Simulation summary

| crystal | space group | case | theory | remark | result |
|---|---|---|---|---|---|
| FeCo | R-3m, no. 166 | - | GGA-PBE | doubtful | D(E) averaged from about 0.4 eV below to about 0.4 eV above EF 0.689 states/eV per atom; spin polarisation near the Fermi level -57.16 % |
| Nb2CO2Se | P21, no. 4 | neutral V_Nb center (next to 2 C and 2 O), 24-atom cell | GGA-PBEsol | - | theoretical largest Eg near the Fermi energy 0.422 eV; theoretical E_gap (HOMO-LUMO) 0.000 eV |